First-principles data

PBEsol run on Pt₂TeSSe₂, freestanding sheet (remark: doubtful: the cell and its end members may not have kept one structure) finished: E_mix (reference: PtSSe and PtTeSe sheets of the same type) = -4.908 meV atom⁻¹